Simulation summary

[r²SCAN+rVV10] amorphous Ta2O5 with 4.7 OH per square nanometre, following O-H* + MoO2Br2 → O-MoO2Br* + HBr, H2 adsorbed, 1.27 nm² cell (remark: one patch of a glass that a learned potential made; the precursor's own reaction is doubtful; the reference surface relaxed to a lower form; the slab has a lower form): shortest distance from the molecule's H to the surface's Ta = 3.49 Å, q_Bader of the adsorbed molecule = 0.00 e